Simulation summary

We ran r²SCAN on CaLaPd2Pt6B2 (P6/mmm) and found that its interband contribution to ε_2 at 3 eV is 16 and its interband contribution to ε_2 at 5 eV is 6.3.